Compound, Symmetry, System, Theory, Remark, Result
diamond-cubic Ge, -, "P at a substitutional site next to B at a substitutional site, at the measured lattice, charge 0, atom: P with 1 B at 2.06 Å and 3 Ge at 2.45 Å, part of the defect", PBEsol ΔSCF on r2SCAN geometries, "such values missed their lab check, which had only other elements; one k-point can split like atoms by about 0.3 eV; less sure, as charge may have moved towards the hole", P 2p XPS chemical shift vs. P on the Ge site (q = +1) -0.13 eV
zinc-blende InP, F-43m, "vacancy of P, charge +3, atom: P with 4 In at 2.49 to 2.61 Å, 4.2 Å from the defect", HSE06 ΔSCF on r2SCAN geometries, "such values missed their lab check, which had only other elements; one k-point can split like atoms by about 0.3 eV", P 2p core-level binding energy shift from the defect-free crystal 0.84 eV